Formula	Symmetry	System	Functional	Remark	Result
Ti0.5Sc0.5Pd2In	Fm-3m	random mixed crystal	DFT-r2SCAN	-	average scandium–palladium nearest-neighbour (NN) separation 2.84 Å; average titanium–palladium nearest-neighbour (NN) separation 2.76 Å
indium trifluoride	R-3c	zinc at the indium position (Zn_{In})	DD-RSH-CAM	further charges may be stable	ε(0/-) − Ev 3.46 eV; Ec − ε(0/-) 6.94 eV
strontium monoaluminate	C2	(001) facet, O termination above Al, from the bulk band edges	DFT-r2SCAN	-	electron affinity 2.73 eV
HgZnS2	P-4m2	zinc on the mercury site (Zn_{Hg}), under the most favorable growth conditions for the defect	r2SCAN with HSE06 band edges	-	defect formation energy with EF halfway between the VBM and CBM -0.05 eV